## PbCdCl4 (#10)
rev-vdW-DF2 results
remark: without LO-TO splitting
top optical phonon: 207 cm-1

## Ba2AuSbTe4 (#47)
PET-OMAD-S (machine-learned potential) results
remark: without LO-TO splitting
top optical phonon: 167 cm-1